Calculated properties

Compound; Space group; Case; Functional; Result
Bi2CdZnO4BrCl; No. 6; -; r2SCAN+rVV10; bulk modulus 51 GPa
Pb2IrO4; No. 55; -; r2SCAN meta-GGA; "largest atomic moment 0.32 μB; magnetisation 0.00 T; size of the spin polarisation at Fermi level 0.00 %; lead of parallel spins over the best other order -11 meV per magnetic atom"
Ti6CN5; C2/m; (131) surface; r2SCAN meta-GGA; adsorption energy of whole NH3 in r2SCAN -0.71 eV
Ni12Pd4B; No. 229; (111) surface plane; r2SCAN meta-GGA; adsorption energy of whole H2O in r2SCAN -0.62 eV